Calculated properties

Q: What does GGA-PBEsol give for the band of the O-H stretch of OH bonded to two Al (mixed with the O-H stretch of weakly hydrogen-bonded OH bonded to two Al; one mode per cell) at the reacting site before the step O-H* + (O)2MoF4* → (O)3MoF3* + HF (earlier: MoF6 binds at O-H and loses F as HF, then the grafted group loses F as HF to another O-H) on OH-terminated α-Al2O3(0001) with 15.3 bridging OH nm⁻² (1.4 nm² cell)?
A: The mean length of the bonds involved in the stretch is 0.973 Å.